amorphous InGaZnO_x (In/Ga/Zn molar ratio 3/1/2), H atom (of a hydroxyl; nearest O at 0.972 and 2.14 Å; its O has Zn at 1.95 Å (which has 4 O), In at 2.26 Å (5 O), In at 2.47 Å (7 O)) at interstitial H (charge -1; as a hydroxyl; nearest metals Zn at 2.6 Å, In at 2.8 Å, Ga at 2.8 Å, In at 2.8 Å and Zn at 2.9 Å) by HSE06 on r2SCAN geometries (remark: such values missed their lab check, which had only other elements; a learned potential made the glass; it may ionize in a larger cell; metals trap two of the electrons, and in HSE06 such forms are almost never as stable as charge +1) => ²H quadrupole coupling constant C_Q 0.276 MHz, η (EFG) 0.02
low-density a-InGaZnO₄ model with ρ = 4.75 g·cm⁻³, H atom (neighbours Ga at 1.57 Å (which has 3 O); nearest O at 2.56 and 2.71 Å) at an O vacancy holding one H (charge -1; as H on metal; the missing O was bonded to 2 In, 1 Ga and 1 Zn; nearest metals In at 1.7 Å, Ga at 2.0 Å, In at 2.4 Å, Zn at 2.7 Å and Zn at 3.4 Å) by LAK on r2SCAN geometries (remark: such values missed their lab check, which had only other elements; a learned potential made the glass; it may ionize in a larger cell; metals trap two of the electrons, and in HSE06 such forms are almost never as stable as charge +1) => ²H quadrupole coupling constant C_Q 0.069 MHz, η (EFG) 0.11
amorphous InGaZnO_x (In/Ga/Zn molar ratio 1/4/1), H atom (of a hydroxyl; nearest O at 0.968 and 2.43 Å; its O has Ga at 1.94 Å (which has 5 O), In at 2.36 Å (6 O)) at interstitial H (charge -1; as a hydroxyl; nearest metals Ga at 2.4 Å, Ga at 2.7 Å, In at 2.8 Å, In at 3.0 Å and Ga at 3.1 Å) by LAK on r2SCAN geometries (remark: such values missed their lab check, which had only other elements; a learned potential made the glass; metals trap two of the electrons, and in HSE06 such forms are almost never as stable as charge +1) => ²H quadrupole coupling constant C_Q 0.295 MHz, η (EFG) 0.07
non-crystalline Ga-Zn oxide of metal composition Ga:Zn = 5:1, H atom (neighbours Zn at 1.64 Å (which has 3 O), Ga at 1.76 Å (4 O); nearest O at 2.29 and 2.39 Å) at an O vacancy with one H 2.2 Å away (charge -1; as H on metal; the missing O was bonded to 2 Ga and 1 Zn; the metals nearest to the vacant site are Ga at 1.4 Å, Ga at 1.6 Å, Zn at 2.4 Å, Ga at 2.7 Å and Zn at 3.1 Å) by LAK on r2SCAN geometries (remark: such values missed their lab check, which had only other elements; a learned potential made the glass; metals trap two of the electrons) => ²H quadrupole coupling constant C_Q 0.086 MHz, η (EFG) 0.14